- Ta2NbIn (P4/mmm): r²SCAN V/N 18.5 Å^3/atom
- CCdFO3Rb (P-6m2, no. 187): r²SCAN number of 4p electrons per rubidium atom in filled states 6.0, Rb 4p-band center vs. VBM (occupied states) -8.50 eV, number of 4d electrons per cadmium atom in filled states 10, Cd 4d-band center vs. VBM (occupied states) -6.82 eV, number of 2p electrons per carbon atom in filled states 1.4, C 2p-band center vs. VBM (occupied states) -5.59 eV
- HfMo7 (Im-3m): r²SCAN 400–700 nm absorption cross section per volume of a sphere in water in the small-particle limit 9.7 μm²/μm³, 700–1350 nm absorption cross section per volume of a sphere in water in the small-particle limit 3.7 μm²/μm³
- Ir2Ga9 (Pc): r²SCAN average Bader charge of Ir -1.37 e, average Bader charge of Ga 0.30 e
- Rh4Sn3Te (Pm, no. 6): r²SCAN G 62.2 GPa, Young's modulus (Y) 162 GPa, Poisson coefficient 0.31, crystal density 9.96 g/cm3, modulus of hydrostatic compression 136 GPa, universal elastic anisotropy (AU) 0.66
- TlZnCrSe3 (P21/m): r²SCAN Cr 3d-band center vs. VBM (occupied states) -2.28 eV, number of 4p electrons per selenium atom in filled states 4.8, Se 4p-band center vs. VBM (occupied states) -2.86 eV
- C10H15Cl (P-1): HSE theoretical band gap 6.65 eV
- Au2La3Mg2Si4 (Immm, no. 71): r²SCAN G 52.0 GPa, Young's modulus (Y) 129 GPa, Poisson coefficient 0.24, crystal density 6.49 g/cm3, modulus of hydrostatic compression 82.8 GPa, universal elastic anisotropy (AU) 0.03